Simulation summary

We ran MGGAC on Pb7Si (P-43m) and found that its N(E) within ~0.2 eV of EF is 0.202 states/eV per atom.
We ran LDA (VWN) on TaW3Ru2 (Cmm2) and found that its N(E) within ~0.2 eV of EF is 0.981 states/eV per atom.